{"formula": "step HCHO* → CH2* + O* on p-cymene-precovered Ru(0001) (0.6 p-cymene/nm²)", "case": "1.59 nm² cell, cymene: p-cymene", "xc": "harmonic transition-state theory on RPBE//rev-vdW-DF2", "log10 k_fwd (s⁻¹) at 200 °C": 4.2, "log10 k_fwd (s⁻¹) at 300 °C": 5.8, "log10 k_fwd (s⁻¹) at 400 °C": 7.0, "log10 of the backward rate constant in site⁻¹ s⁻¹ at 300 °C and unit coverages": -4.2}
{"formula": "decomposition of surface-bound SiClCH3 to surface-bound CH3 and SiCl on silicon-terminated Mo5Si3(110)", "xc": "harmonic transition-state theory on RPBE//rev-vdW-DF2", "log10 k_fwd (s⁻¹) at 200 °C": -4.6, "log10 k_fwd (s⁻¹) at 300 °C": -1.5, "log10 k_fwd (s⁻¹) at 400 °C": 0.6, "log10 of the backward rate constant in site⁻¹ s⁻¹ at 300 °C and unit coverages": 2.5}
{"formula": "splitting of chemisorbed CH3CH(CH3)NC(CH3)NC(CH3)CH3 into adsorbed CH3CH(CH2)NC(CH3)NC(CH3)CH3 and a hydrogen adatom on Al-terminated NiAl(100)", "xc": "harmonic transition-state theory on RPBE//rev-vdW-DF2", "log10 k_fwd (s⁻¹) at 200 °C": -1.3, "log10 k_fwd (s⁻¹) at 300 °C": 1.0, "log10 k_fwd (s⁻¹) at 400 °C": 2.6, "log10 of the backward rate constant in site⁻¹ s⁻¹ at 300 °C and unit coverages": -2.1, "log10 of the reaction probability per incident gas molecule at 300 °C": -4.2}
{"formula": "reaction CH* → C* + H* on Si-terminated tetragonal WSi2(112) precovered with 4.8 Cl per nm²", "case": "1.24 nm² cell", "xc": "harmonic transition-state theory on RPBE//rev-vdW-DF2", "remark": "the surface itself rearranges", "log10 k_fwd (s⁻¹) at 200 °C": -5.3, "log10 k_fwd (s⁻¹) at 300 °C": -2.0, "log10 k_fwd (s⁻¹) at 400 °C": 0.3, "log10 of the backward rate constant in site⁻¹ s⁻¹ at 300 °C and unit coverages": 8.1}
{"formula": "the reaction Ru(Me-amd)2(CO)2* → Ru(Me-amd)2(CO)* + CO* on Al/Ru-terminated RuAl(110)", "case": "Me-amd: N,N'-dimethylacetamidinate", "xc": "harmonic transition-state theory on optB88-vdW//rev-vdW-DF2", "remark": "the same calculation in rev-vdW-DF2 missed its lab check on barriers; the barrier may be too low, as DFT didn't follow the whole path", "log10 k_fwd (s⁻¹) at 200 °C": 12.2, "log10 k_fwd (s⁻¹) at 300 °C": 12.4, "log10 k_fwd (s⁻¹) at 400 °C": 12.5, "log10 of the backward rate constant in site⁻¹ s⁻¹ at 300 °C and unit coverages": 6.1, "log10 of the reaction probability per incident gas molecule at 300 °C": 0.0}
{"formula": "Si2Cl6* → 2 SiCl3* step on MoSi2(112) (tetragonal, Si-terminated) at an Br precoverage of 4.8 atoms per nm²", "case": "1.24 nm² cell", "xc": "harmonic transition-state theory on r²SCAN+rVV10//rev-vdW-DF2", "remark": "the same calculation in rev-vdW-DF2 missed its lab check on clean surfaces' barriers; the surface itself rearranges; the layer rearranges into a higher form than its reference, and a lower one may exist; the barrier may be too low, as DFT didn't follow the whole path; DFT didn't follow the whole path; may be too fast, as any rise to the separated fragments isn't counted", "log10 k_fwd (s⁻¹) at 200 °C": -14.7, "log10 k_fwd (s⁻¹) at 300 °C": -10.0, "log10 k_fwd (s⁻¹) at 400 °C": -6.7, "common logarithm of the reaction probability per surface collision from the gas phase at 300 °C, layer blocking not included": -23.6}
{"formula": "reaction Ir(Me-amd)(CO)2* → Ir(CH3NC(CH3)NCH2)(CO)2* + H* on Ir(111) precovered with 6.2 CH3 per nm²", "case": "1.61 nm² cell, Me-amd: N,N'-dimethylacetamidinate", "xc": "harmonic transition-state theory on optB88-vdW//rev-vdW-DF2", "remark": "the same calculation in rev-vdW-DF2 missed its lab check on clean surfaces' barriers; may be too fast, as any rise to the separated fragments isn't counted", "log10 k_fwd (s⁻¹) at 200 °C": 3.9, "log10 k_fwd (s⁻¹) at 300 °C": 5.5, "log10 k_fwd (s⁻¹) at 400 °C": 6.6, "common logarithm of the reaction probability per surface collision from the gas phase at 300 °C, layer blocking not included": -0.5}
{"formula": "conversion of surface-bound CH3CH2OH to surface-bound CH2CH2OH and one H adatom on Mo(110) with acac preadsorbed at an areal density of 2.3 nm⁻²", "case": "1.75 nm² cell, acac: acetylacetonate", "xc": "harmonic transition-state theory on rev-vdW-DF2", "remark": "this method missed its lab check on clean surfaces' barriers; the layer has a lower arrangement that the search missed", "log10 k_fwd (s⁻¹) at 200 °C": 4.7, "log10 k_fwd (s⁻¹) at 300 °C": 5.9, "log10 k_fwd (s⁻¹) at 400 °C": 6.8, "log10 of the backward rate constant in site⁻¹ s⁻¹ at 300 °C and unit coverages": 4.4}
{"formula": "SiHBr2* → SiHBr* + Br* on Si-terminated HfSi(210) (b < c < a)", "xc": "harmonic transition-state theory on RPBE//rev-vdW-DF2", "log10 k_fwd (s⁻¹) at 200 °C": 11.9, "log10 k_fwd (s⁻¹) at 300 °C": 12.0, "log10 k_fwd (s⁻¹) at 400 °C": 12.1, "log10 of the backward rate constant in site⁻¹ s⁻¹ at 300 °C and unit coverages": 9.3}
{"formula": "Zn(C2H5)2_ads → Zn(C2H5)_ads + C2H5_ads on the Rh(111) slab (areal density of preadsorbed C2H5 = 5.0 nm⁻²)", "case": "1.01 nm² cell", "xc": "harmonic transition-state theory on r²SCAN+rVV10//rev-vdW-DF2", "remark": "the same calculation in rev-vdW-DF2 missed its lab check on clean surfaces' barriers; an adsorbed state may be short-lived; only a state on top of the layer, and a chemisorbed one may have been missed; the saddle has no imaginary mode on a rigid slab; getting through the layer probably has a higher barrier; the saddle is mainly another motion than the bond's breaking; the slab's lower magnetic state isn't used; may be too fast, as any rise to the separated fragments isn't counted", "log10 k_fwd (s⁻¹) at 200 °C": 13.0, "log10 k_fwd (s⁻¹) at 300 °C": 12.7, "log10 k_fwd (s⁻¹) at 400 °C": 12.5}
{"formula": "reaction HCl* → Cl* + H* on Si-terminated PtSi(011) (axes b < a < c) precovered with 6.3 Cl per nm²", "case": "1.58 nm² cell", "xc": "harmonic transition-state theory on RPBE//rev-vdW-DF2", "remark": "the surface itself rearranges", "log10 k_fwd (s⁻¹) at 200 °C": -2.2, "log10 k_fwd (s⁻¹) at 300 °C": 0.1, "log10 k_fwd (s⁻¹) at 400 °C": 1.7, "common logarithm of the reaction probability per surface collision from the gas phase at 300 °C, layer blocking not included": -14.2}
{"formula": "ring cleavage of surface-bound cyclo[C(CH3)(NCH3)N(CH3)Si] to give the open-chain species SiC(CH3)(NCH3)2* on Co(0001)", "xc": "harmonic transition-state theory on optB88-vdW//rev-vdW-DF2", "remark": "the same calculation in rev-vdW-DF2 missed its lab check on barriers; an earlier saddle may be higher; only an estimate, as no saddle converged", "log10 k_fwd (s⁻¹) at 200 °C": 5.1, "log10 k_fwd (s⁻¹) at 300 °C": 6.4, "log10 k_fwd (s⁻¹) at 400 °C": 7.4, "log10(k_−1/s⁻¹), reverse step, T = 300 °C": 10.9}
{"formula": "reaction Sc(Me-amd)Cp2* → Sc(Me-amd)(Cp)* + (Cp)* on Al/Sc-terminated Al3Sc(111) precovered with 10.3 Sc per nm²", "case": "2.03 nm² cell, Me-amd: N,N'-dimethylacetamidinate", "xc": "harmonic transition-state theory on optB88-vdW//rev-vdW-DF2", "remark": "the same calculation in rev-vdW-DF2 missed its lab check on clean surfaces' barriers; the program warned about an electronic state; an adsorbate's ring lies on the surface, and has nearly left its metal; an adsorbed state may be short-lived; it may split as it lands; the path may rise further; only an estimate, as no saddle converged; may be too fast, as any rise to the separated fragments isn't counted", "log10 k_fwd (s⁻¹) at 200 °C": 11.1, "log10 k_fwd (s⁻¹) at 300 °C": 11.4, "log10 k_fwd (s⁻¹) at 400 °C": 11.5}
{"formula": "the reaction CoCp2* → Co(Cp)* + (Cp)* on Co/Si-terminated CoSi(100) precovered with 10.2 H per nm²", "case": "1.56 nm² cell", "xc": "harmonic transition-state theory on r²SCAN+rVV10//rev-vdW-DF2", "remark": "the same calculation in rev-vdW-DF2 missed its lab check on clean surfaces' barriers; the energy of spin polarization is rev-vdW-DF2's; includes a transfer of charge that depends on the cell, and is probably overstated; a lower path may have been missed; DFT didn't follow the whole path; the slab's lower magnetic state isn't used; may be too fast, as any rise to the separated fragments isn't counted; may be off by tenths of an eV, from the treatment of spin", "log10 k_fwd (s⁻¹) at 200 °C": -4.3, "log10 k_fwd (s⁻¹) at 300 °C": -1.4, "log10 k_fwd (s⁻¹) at 400 °C": 0.7}
{"formula": "Si2Cl6* → 2 SiCl3* on mixed Ni/Si-terminated NiSi(111) with 1.7 CH2CHCH2/nm² preadsorbed", "case": "1.16 nm² cell", "xc": "harmonic transition-state theory on r²SCAN+rVV10//rev-vdW-DF2", "remark": "the same calculation in rev-vdW-DF2 missed its lab check on clean surfaces' barriers; the layer rearranges into a higher form than its reference, and a lower one may exist; DFT didn't follow the whole path; may be too fast, as any rise to the separated fragments isn't counted", "log10 k_fwd (s⁻¹) at 200 °C": -2.2, "log10 k_fwd (s⁻¹) at 300 °C": 0.3, "log10 k_fwd (s⁻¹) at 400 °C": 2.1, "common logarithm of the reaction probability per surface collision from the gas phase at 300 °C, layer blocking not included": -11.4}
{"formula": "reaction Al(N(CH3)2)2(MeCp)* → Al(N(CH3)2)2* + (MeCp)* on Al-terminated D023-ZrAl3(110)", "xc": "harmonic transition-state theory on optB88-vdW//rev-vdW-DF2", "remark": "the same calculation in rev-vdW-DF2 missed its lab check on barriers", "log10 k_fwd (s⁻¹) at 200 °C": 7.6, "log10 k_fwd (s⁻¹) at 300 °C": 8.5, "log10 k_fwd (s⁻¹) at 400 °C": 9.1, "log10 of the backward rate constant in site⁻¹ s⁻¹ at 300 °C and unit coverages": 5.1, "log10 of the reaction probability per incident gas molecule at 300 °C": 0.0}
{"formula": "the reaction Ti(CH3CH(CH3)O)* → Ti(CH3C(CH3)O)* + H* on Si/Ti-terminated C54-TiSi2(131) (axes a < b < c)", "xc": "harmonic transition-state theory on RPBE//rev-vdW-DF2", "log10 k_fwd (s⁻¹) at 200 °C": 1.4, "log10 k_fwd (s⁻¹) at 300 °C": 3.4, "log10 k_fwd (s⁻¹) at 400 °C": 4.8, "log10 of the backward rate constant in site⁻¹ s⁻¹ at 300 °C and unit coverages": 5.4}
{"formula": "reaction Ni(CH3CH(CH2)CH3)(tmeda)Cl* → Ni(CH3C(CH2)CH3)(tmeda)Cl* + H* on Al-terminated Ni2Al3(10-11)", "case": "tmeda: tetramethylethylenediamine", "xc": "harmonic transition-state theory on r²SCAN+rVV10//rev-vdW-DF2", "remark": "the same calculation in rev-vdW-DF2 missed its lab check on barriers; may include the slab's own magnetism; further bonds break past the saddle", "log10 k_fwd (s⁻¹) at 200 °C": 4.0, "log10 k_fwd (s⁻¹) at 300 °C": 5.6, "log10 k_fwd (s⁻¹) at 400 °C": 6.8}
{"formula": "the reaction HfCpCl3* + H* → HfCpCl2* + HCl* on Hf/N-terminated HfN(100)", "xc": "harmonic transition-state theory on r²SCAN+rVV10//rev-vdW-DF2", "remark": "the same calculation in rev-vdW-DF2 missed its lab check on barriers; freeing the products takes more than this barrier; only an estimate, as no saddle converged; a reactant or product has no intact minimum", "log₁₀(k1/s⁻¹), forward step, per site with θ = 1 for each adsorbed reactant, T = 200 °C": -18.5, "log₁₀(k1/s⁻¹), forward step, per site with θ = 1 for each adsorbed reactant, T = 300 °C": -12.9, "log₁₀(k1/s⁻¹), forward step, per site with θ = 1 for each adsorbed reactant, T = 400 °C": -9.0}
{"formula": "reaction Co(tmeda)* → Co(CH3N(CH2)CH2CH2N(CH3)CH3)* + H* on Al/Co-terminated CoAl(110) precovered with 5.5 AlCl per nm²", "case": "0.91 nm² cell, tmeda: tetramethylethylenediamine", "xc": "harmonic transition-state theory on RPBE//rev-vdW-DF2", "remark": "an adsorbed state may be short-lived", "log10 k_fwd (s⁻¹) at 200 °C": -4.1, "log10 k_fwd (s⁻¹) at 300 °C": -1.3, "log10 k_fwd (s⁻¹) at 400 °C": 0.7, "log10 of the backward rate constant in site⁻¹ s⁻¹ at 300 °C and unit coverages": 8.8}
{"formula": "Ni(CH2CHCH2)2* → Ni(CH2CHCH2)(CH2CCH2)* + H* on δ-Ni2Si(100) (b < a < c), Ni-terminated, 5.7 Cl nm⁻² precoverage", "case": "1.05 nm² cell", "xc": "harmonic transition-state theory on r²SCAN+rVV10//rev-vdW-DF2", "remark": "the same calculation in rev-vdW-DF2 missed its lab check on clean surfaces' barriers; the layer rearranges into a higher form than its reference, and a lower one may exist; DFT didn't follow the whole path; may be too fast, as any rise to the separated fragments isn't counted", "log10 k_fwd (s⁻¹) at 200 °C": 2.3, "log10 k_fwd (s⁻¹) at 300 °C": 4.2, "log10 k_fwd (s⁻¹) at 400 °C": 5.6, "common logarithm of the reaction probability per surface collision from the gas phase at 300 °C, layer blocking not included": 0.0}
{"formula": "the reaction TiCl4* → TiCl3* + Cl* on Al-terminated γ-TiAl(110) precovered with 8.8 H per nm²", "case": "1.37 nm² cell", "xc": "harmonic transition-state theory on rev-vdW-DF2", "remark": "this method missed its lab check on clean surfaces' barriers; may be too fast, as any rise to the separated fragments isn't counted", "log10 k_fwd (s⁻¹) at 200 °C": 8.2, "log10 k_fwd (s⁻¹) at 300 °C": 9.1, "log10 k_fwd (s⁻¹) at 400 °C": 9.7, "common logarithm of the reaction probability per surface collision from the gas phase at 300 °C, layer blocking not included": 0.0}
{"formula": "CH3N(CH)NH2* fragmentation step giving CH3NCH* + NH2* on an W(110) slab", "xc": "harmonic transition-state theory on rev-vdW-DF2", "remark": "this method missed its lab check on barriers", "log10 k_fwd (s⁻¹) at 200 °C": 10.8, "log10 k_fwd (s⁻¹) at 300 °C": 11.3, "log10 k_fwd (s⁻¹) at 400 °C": 11.6, "log10 of the backward rate constant in site⁻¹ s⁻¹ at 300 °C and unit coverages": -11.4}
{"formula": "reaction Al(CH3CH(CH2)CH3)3* → Al(CH3CH(CH2)CH3)2* + CH3CH(CH2)CH3* on Al-terminated θ-CuAl2(001)", "xc": "harmonic transition-state theory on r²SCAN+rVV10//rev-vdW-DF2", "remark": "the same calculation in rev-vdW-DF2 missed its lab check on barriers; no saddle, as the path falls straight to the products", "log10 k_fwd (s⁻¹) at 200 °C": 10.0, "log10 k_fwd (s⁻¹) at 300 °C": 10.4, "log10 k_fwd (s⁻¹) at 400 °C": 10.6, "log10 of the backward rate constant in site⁻¹ s⁻¹ at 300 °C and unit coverages": 8.7}